Calculated properties

Formula, Case, Functional, Remark, mid-film ε⊥ (vs. bulk clamped to the film's in-plane lattice) [%]
metal-ferroelectric-metal stack of (001)-oriented P4mm BaTiO3 and Al(001) electrodes at zero bias, "17 cation planes thick, ending in BaO, fcc Al strained to fit the film, started as one domain, polarity named as it started", r²SCAN+rVV10, "not checked against measurements; the film split into two opposed domains, so its polarization and field are only means; an electrode reconstructed", -0.9